{"formula": "hcp technetium", "sg": "P6_3/mmc, no. 194", "measured": "density = 11.5 g/cm³ (hexagonal, 293.15 K), cohesive energy = 678 kJ/mol, or 7.027 eV per atom (heat of atomization)", "xc": "r²SCAN+rVV10", "mass density [g/cm3]": 11.53, "energy above the convex hull of competing phases [meV/atom]": 0, "cohesive energy (E_coh) [eV atom⁻¹]": 6.65, "density of states at the Fermi energy [per eV per atom]": 0.89}